We ran PBE on BaNi4In12 (Im-3) and found that its maximum site-projected spin moment is 0.000 Bohr magnetons.